PBEsol run on ordered Al0.75In0.25N [Cm, No. 8], +1.5% uniaxial deformation along [010], cell otherwise fixed finished: energy relative to the unstrained structure = 2.454 meV atom⁻¹, σ_uniaxial (tensile > 0) = 4.651 GPa
PBEsol run on monoclinic HfO2, +4.5% (001) biaxial strain, out-of-plane dimension fixed finished: energy relative to the unstrained structure = 69.45 meV atom⁻¹, direction-averaged in-plane stress σ_ip (positive for tension) = 19.50 GPa
SevenNet-l3i5 (machine-learned potential) run on ordered TiSe0.5S0.5 [Pmm2, No. 25], biaxial ε_∥ = +1.2%, (010) plane finished: energy relative to the unstrained structure = 3.313 meV atom⁻¹, direction-averaged in-plane stress σ_ip (positive for tension) = 2.681 GPa
SevenNet-0+D3(BJ) (machine-learned potential) run on BrClIn2O2 [Pmm2, No. 25], shear strain of +0.75% between the [100] and [001] directions finished: energy relative to the unstrained structure = 0.041 meV atom⁻¹, σ_shear = 0.083 GPa
BLYP run on zincblende BrCu, +1.6% uniaxial deformation along [110], cell otherwise fixed finished: energy relative to the unstrained structure = 1.079 meV atom⁻¹, σ_uniaxial (tensile > 0) = 0.773 GPa
PBEsol run on ordered Ge0.25Si0.75C [P3m1, No. 156], biaxial ε_∥ = -0.75%, (0001) plane finished: energy relative to the unstrained structure = 2.229 meV atom⁻¹, direction-averaged in-plane stress σ_ip (positive for tension) = -4.409 GPa
PET-MAD-S 1.6 (machine-learned potential) run on PdPtS2Se2, free-standing 2D crystal, biaxial in-plane strain ε = +0.8% finished: energy relative to the unstrained structure = 1.505 meV atom⁻¹, mean in-plane 2D stress (positive = tensile) = 1.126 N/m
PBEsol run on ordered Si0.5Ge0.5 [P-6m2, No. 187], +2% uniaxial deformation along [11-20], cell otherwise fixed finished: energy relative to the unstrained structure = 4.107 meV atom⁻¹, σ_uniaxial (tensile > 0) = 3.162 GPa
MACE-MPA-0+D3(BJ) (machine-learned potential) run on ordered HfS0.25Se1.75 [Cm, No. 8], biaxial ε_∥ = -2.4%, (100) plane finished: energy relative to the unstrained structure = 11.86 meV atom⁻¹, direction-averaged in-plane stress σ_ip (positive for tension) = -3.524 GPa
PET-MAD-S 1.6+D3(BJ) (machine-learned potential) run on FeGa3 [P4_2/mnm, No. 136], +3% (001) biaxial strain, out-of-plane dimension fixed finished: energy relative to the unstrained structure = 21.29 meV atom⁻¹, direction-averaged in-plane stress σ_ip (positive for tension) = 7.183 GPa
PBEsol run on ordered Ge2.5Si0.5N4 [R-3m, No. 166], biaxial ε_∥ = +1%, (0001) plane finished: energy relative to the unstrained structure = 3.504 meV atom⁻¹, direction-averaged in-plane stress σ_ip (positive for tension) = 5.977 GPa
SevenNet-0 (machine-learned potential) run on Al7As2P3Sb2 [R3m, No. 160], biaxial ε_∥ = -4.5%, (0001) plane finished: energy relative to the unstrained structure = 38.23 meV atom⁻¹, direction-averaged in-plane stress σ_ip (positive for tension) = -5.718 GPa